Calculated properties

| Formula | Symmetry | System | Method | Remark | Result |
|---|---|---|---|---|---|
| ZnTiNb2O8 | P2 | neutral Nb vacancy (4-fold site), 24-atom cell | PBEsol | - | M_tot per cell 5 μ_B; maximum local spin moment 0.810 μ_B |
| Cs2AgAs | Cmcm | neutral Cs vacancy, 32-atom cell | TASK | - | M_tot per cell 0.994 μ_B; maximum local spin moment 0.066 μ_B |
| lithium niobate-type magnesium titanate | - | substitutional W on the Mg site (W_Mg), 1/8 substitution | PBEsol+SOC | - | M_tot per cell 1.977 μ_B; maximum local spin moment 1.199 μ_B; max. abs. orbital moment on a single atom 0.211 μ_B |
| monoclinic Ca2CrTaO6 | #12 | neutral missing Ca atom (v_Ca), 40-atom host supercell | HSE06 | not the ground state | M_tot per cell 10 μ_B; maximum local spin moment 2.507 μ_B |
| rhombohedral perovskite lanthanum aluminate | - | substitutional Zn on the Al site (Zn_Al), 1/14 substitution | PBEsol | - | M_tot per cell 1 μ_B; maximum local spin moment 0.116 μ_B |
| hexagonal K4Na2AsBi | #187 | substitutional Te on the As site (Te_As), 1/4 substitution | rSCAN | doubtful | M_tot per cell 0.238 μ_B; maximum local spin moment 0.008 μ_B |
| monoclinic TeOSe | #11 | substitutional Sb on the Se site (Sb_Se), 1/8 substitution | r2SCAN+D3(BJ)-ATM | - | M_tot per cell 1 μ_B; maximum local spin moment 0.403 μ_B |
| monoclinic Cd5B3O9F | #8 | neutral missing B atom (v_B) (site 2 of 2), 36-atom host supercell | LDA | - | M_tot per cell 1 μ_B; maximum local spin moment 0.462 μ_B |